First-principles data

## BaSrZr2O6 (barium strontium zirconium oxide) [Fm-3m, No. 225]
PW91 results
heat of formation: -3.5 eV/atom

## In3O4 (indium oxide) [Fd-3m, No. 227]
r2SCAN+rVV10 results
heat of formation: -1.7 eV/atom

## V2SeTe3 [P3m1, No. 156]
rev-vdW-DF2 results
heat of formation: -0.4 eV/atom

## Cu-Pt-Ni compound Cu2PtNi [Cmmm, No. 65]
DFT (LDA) results
remark: doubtful: it includes the strain energy of another functional's geometry
heat of formation: 0.1 eV/atom

## Li5AgCl6 (lithium silver chloride) [C2/m, No. 12]
DFT-PBE results
remark: doubtful: it includes the strain energy of another functional's geometry
heat of formation: -1.6 eV/atom

## Gd4Ni13C4 (gadolinium nickel carbide) [Cmmm, No. 65]
PBE+U results
heat of formation: -0.3 eV/atom

## InAgO (indium silver oxide) [Cmme, No. 67]
DFT-PBEsol results
heat of formation: -0.3 eV/atom

## HfWTi2O8 (hafnium tungsten titanium oxide) [Cm, No. 8]
DFT-PBEsol results
heat of formation: -2.9 eV/atom

## Hf4C3N [Pm-3m]
PET-OMAD-S (machine-learned potential) results
heat of formation: -1.3 eV/atom

## Co4GeSi [P-6m2]
r2SCAN+rVV10 results
remark: doubtful: it includes the strain energy of another functional's geometry
heat of formation: 0.0 eV/atom

## Fe3CoB4 (iron cobalt boride) [Pm, No. 6]
PET-OMat-S (machine-learned potential) results
heat of formation: -0.4 eV/atom

## SnSi4C5 [I-4, No. 82]
revPBE+SOC results
remark: doubtful: it includes the strain energy of another functional's geometry
heat of formation: 0.0 eV/atom

## CdMgSeTe [P4/mmm]
DFT (LDA) results
heat of formation: -0.7 eV/atom

## Hg2PI [P3m1, No. 156]
DFT-PBEsol results
heat of formation: 0.0 eV/atom

## wurtzite cadmium monosulfide [P63mc, No. 186]
DFT (LDA) results
remark: doubtful: it includes the strain energy of another functional's geometry
heat of formation: -0.7 eV/atom
measured: formation enthalpy = -34.6 kcal/mol (291 K)

## VPtSSe3 [P3m1]
MACE-MPA-0 (machine-learned potential) results
remark: doubtful: it includes the strain energy of another functional's geometry
heat of formation: -0.5 eV/atom